{"formula": "lithium indium ditelluride", "sg": "No. 160", "xc": "PET-OMat-S+D3(BJ) (machine-learned potential)", "second-order elastic constant C44 [GPa]": 8.48, "polycrystalline Poisson's ratio ν (Hill average)": 0.335, "polycrystalline longitudinal sound velocity [km s⁻¹]": 2.777, "aggregate shear-wave velocity V_S [km s⁻¹]": 1.384, "θ_D^el [K]": 146.1}
{"formula": "L12 TaIr₃", "xc": "DFT (PBE)", "second-order elastic constant C44 [GPa]": 254.0, "polycrystalline Poisson's ratio ν (Hill average)": 0.235, "polycrystalline longitudinal sound velocity [km s⁻¹]": 5.381, "aggregate shear-wave velocity V_S [km s⁻¹]": 3.165, "θ_D^el [K]": 422.6}
{"formula": "elemental tin", "sg": "No. 225", "xc": "DFT (PBEsol)", "second-order elastic constant C44 [GPa]": 18.67}
{"formula": "wurtzite magnesium telluride", "sg": "No. 186", "xc": "PET-OMat-S (machine-learned potential)", "second-order elastic constant C44 [GPa]": 10.34}